DFT results

We ran r2SCAN on Cm$_{6}$TeO$_{12}$ [R$\bar{3}$] and found that its sizes of spin moments (with spin-orbit coupling, Cm) is 6.12 μB.

We ran r2SCAN on Sc$_{2}$ZnSb [Amm2] and found that its formation energy is -0.69 eV/atom.

When ordered ZnIn$_{0.5}$Ga$_{1.5}$ [C2/m] is calculated with r2SCAN, the mean Bader charge (Zn) is -0.16 e, the mean Bader charge (In) is 0.29 e and the mean Bader charge (Ga) is 0.01 e.

When C$_{8}$H$_{7}$N$_{3}$O [P2$_{1}$/c] is calculated with r2SCAN+rVV10, the electrons per atom (filled shells, C 2p) is 2.7, the band centre from the valence band top (filled shells, C 2p) is -5.33 eV, the electrons per atom (filled shells, H 1s) is 0.7, the band centre from the valence band top (filled shells, H 1s) is -6.77 eV, the electrons per atom (filled shells, O 2p) is 4.7 and the band centre from the valence band top (filled shells, O 2p) is -4.79 eV.

We ran GW (G0W0@r2SCAN) on scheelite-type AgReO$_{4}$ and found that its computed band gap is 4.15 eV.

When ordered W$_{0.5}$Mo$_{0.5}$Cr [P4/mmm] is calculated with r2SCAN, the formation energy is 0.16 eV/atom.

We ran r2SCAN on ScNiBN [P4/nmm] and found that its interband ε2 (3 eV) is 9.6 and its interband ε2 (5 eV) is 6.7.

We ran r2SCAN on osmium-189 Mössbauer spectra of Ho$_{3}$Os$_{4}$Ge$_{13}$ [Pm$\bar{3}$n] and found that its isomer shift against a source of ¹⁸⁹Ir (Os) is 0.33 mm/s.